Calculated properties

Q: What does PBE give for GaSc₂N₃ [P3̄m1, trigonal]?
A: The volume is 10.9 A^3/atom.